Formula & Space group & Case & Method & Remark & Result \\
\hline
B2AsP & R3m & - & r2SCAN+rVV10 & - & net magnetic moment μ 0.0 μB per atom \\
Na2CoTeO6 & R3 & - & r2SCAN+U & - & calculated band-gap energy 2.0 eV \\
trigonal La$_2$Pd$_2$S & P$\bar{3}$m1, trigonal & - & r2SCAN meta-GGA & - & shear modulus G 19 GPa; Young's modulus 52 GPa \\
La4Ru & I41/amd & - & r2SCAN meta-GGA & - & shear modulus G 16 GPa; Young's modulus 40 GPa \\
hexagonal La$_3$TaS$_7$ & P6$_3$mc, hexagonal & - & r2SCAN meta-GGA & - & formation energy from the elements -2.0 eV atom⁻¹ \\
Sb(N3)3 & R-3 & (10-14) surface & r2SCAN+rVV10 & - & surface energy 0.2 J/m² \\
rhombohedral Ba$_3$Ca$_5$Te$_8$ & R$\bar{3}$m, rhombohedral & - & r2SCAN+rVV10 & - & net magnetic moment μ 0.0 μB per atom \\
cubic MgTiPd$_2$(221) slab & Fm$\bar{3}$m, cubic & - & r2SCAN meta-GGA & - & electron work function 4.0 eV \\
trigonal Ta$_8$C$_7$ & P$\bar{3}$m1, trigonal & - & r2SCAN meta-GGA & - & calculated band-gap energy 0.0 eV \\
tetragonal MgSO$_4$(001) slab & I4$_1$/a, tetragonal & - & r2SCAN meta-GGA & - & surface energy 0.1 J/m² \\
monazite-type BiPO$_4$ & P2$_1$/c, monoclinic & - & DD-RSH-CAM with spin-orbit coupling & - & offset of the lowest direct gap above the band gap calculated with DD-RSH-CAM 0.08 eV \\
orthorhombic In$_4$TeSe$_5$ & Imma, orthorhombic & - & r2SCAN+rVV10 & - & net magnetic moment μ 0.0 μB per atom \\
Hf3Si3As2Te & P4/nmm & - & r2SCAN meta-GGA & - & volume per atom 19 A^3/atom \\
monoclinic CuNiPtTe$_3$(001) slab & C2/m, monoclinic & slab: large & r2SCAN meta-GGA & - & energy of adsorption of OH (r²SCAN meta-GGA) 1.12 eV; energy of adsorption of OOH (r²SCAN meta-GGA) 4.56 eV; adsorption energy of OH relative to that of OOH at the r²SCAN level -3.44 eV \\
layered perovskite Sr$_2$IrO$_4$ & - & - & r2SCAN meta-GGA & - & formation energy from the elements -2.2 eV atom⁻¹ \\
cubic ScHf$_3$Co$_2$ & Fd$\bar{3}$m, cubic & - & r2SCAN meta-GGA & - & net magnetic moment μ 0.0 μB per atom \\
monoclinic Cd$_3$ZnP$_8$ & P2$_1$, monoclinic & neutral Cd vacancy, Cd-rich & r2SCAN meta-GGA & - & ΔE$_f$ 3.0 eV \\
rhombohedral MoB$_6$O$_{12}$ & R$\bar{3}$, rhombohedral & - & r2SCAN+rVV10 & - & shear modulus G 21 GPa; Young's modulus 58 GPa \\
Al2Te2Se & Imm2 & - & r2SCAN+rVV10 & - & calculated band-gap energy 2.2 eV \\
orthorhombic Ba$_4$MgHf$_3$O$_{11}$ & Pmmm, orthorhombic & - & r2SCAN meta-GGA & - & theoretical density 7.46 g/cm3; energy above the convex hull of competing phases 81 meV atom⁻¹; cohesive energy of the solid 6.59 eV atom⁻¹ \\
orthorhombic MoO$_3$(010) slab & - & - & r2SCAN+U & - & surface energy 0.1 J/m² \\
tetragonal Na$_3$PO$_4$ & - & - & r2SCAN meta-GGA & - & calculated band-gap energy 4.7 eV \\
monoclinic BaAgAsS$_3$ & P2$_1$/c, monoclinic & - & r2SCAN+rVV10 & - & net magnetic moment μ 0.0 μB per atom \\
WC-type ZrSe & - & no spin & r2SCAN meta-GGA & - & theoretical density 7.02 g/cm3; cohesive energy of the solid 5.66 eV atom⁻¹; electronic density of states at the Fermi level N(E$_F$) 0.081 per eV per atom \\
hexagonal Zr$_5$Al$_4$ & P6$_3$/mcm, hexagonal & - & DFT (PBEsol) & - & calculated band-gap energy 0.0 eV \\
triclinic Cs$_2$Ni$_5$Co$_2$O$_6$(AsO$_4$)$_2$ & P$\bar{1}$, triclinic & - & r2SCAN+U+rVV10 & - & theoretical density 5.33 g/cm3; energy above the convex hull of competing phases 19 meV atom⁻¹ \\
trigonal Sc$_3$Hf$_3$Hg$_2$PbB$_8$N & P3m1, trigonal & - & r2SCAN meta-GGA & - & formation energy from the elements -0.9 eV atom⁻¹ \\
NaHoTi2O6 & Pmn21 & - & HSE06 hybrid DFT & 4f levels left out & calculated minimum direct band gap 4.16 eV; calculated band gap including spin-orbit coupling 4.08 eV \\
hexagonal MgFe & P6/mmm, hexagonal & - & DFT (PBEsol) & - & largest atom-resolved magnetic moment 2.37 μB; μ$_{0M}$ 0.00 T; Fermi-level spin polarization magnitude 0.00 %; magnetic energy difference ΔE = E$_{other}$ − E$_{FM}$ (lowest-energy other order) -13 meV per magnetic atom \\
hexagonal BaAgP & P6$_3$/mmc, hexagonal & - & r2SCAN+rVV10 & - & net magnetic moment μ 0.0 μB per atom \\
monoclinic La$_2$AlN$_3$ & C2/c, monoclinic & - & r2SCAN meta-GGA & - & shear modulus G 66 GPa; Young's modulus 171 GPa \\
cubic Co$_2$MnGe & Fm$\bar{3}$m, cubic & - & r2SCAN meta-GGA & - & volume per atom 11 A^3/atom \\